formula; system; functional; remark; ΔE_B(O 1s) with respect to the pristine-film O average [eV]
melt-quenched amorphous InGaZnO4 (quench rate 270 K/ps); "O atom (neighbours Ga at 1.79 Å (which has 4 O), Zn at 1.93 Å (4 O), Zn at 1.99 Å (4 O); 2.6 Å from the defect) at interstitial H (charge -1; as H on metal; nearest metals Ga at 1.6 Å, Ga at 2.0 Å, In at 2.6 Å, Zn at 3.5 Å and Zn at 3.5 Å)"; HSE06 ΔSCF on r2SCAN geometries; "not checked against measurements; a learned potential made the glass; usually not the lowest form at this charge; without the cell's charged background, about 0.2 eV higher per unit of positive charge"; -0.65